Calculations on dibarium nitride (R-3m) (r2SCAN-optimized geometry) with LAK + Boltzmann transport with a constant mean free path (remark: the same calculation in r2SCAN missed its lab check; without dispersion, so weakly bound layers or chains may lie too far apart; so anisotropic that a polycrystal's value can lie far from the mean) yield an ordinary weak-field Hall coefficient at 295 K (negative if electron-like) (field along a) of -11.1 ×10⁻¹⁰ m³/C, an ordinary weak-field Hall coefficient at 295 K (negative if electron-like) (field along c) of -5.54 ×10⁻¹⁰ m³/C and an ordinary weak-field Hall coefficient at 295 K (negative if electron-like) (averaged over directions) of -9.24 ×10⁻¹⁰ m³/C.